Within LAK, K2GeBr6 (P21/c) (remark: doubtful: it includes the strain energy of another functional's geometry) is found to have a ΔE relative to P4/mnc of -2.10 meV atom⁻¹.